Formula, Symmetry, Functional, Result
C10H6Cl2N2O2, P21/c, HSE06 hybrid DFT, calculated direct band gap 3.98 eV; calculated SOC-corrected band gap 3.43 eV
Li5YO4, P2/m, r2SCAN meta-GGA, calculated direct band gap 4.87 eV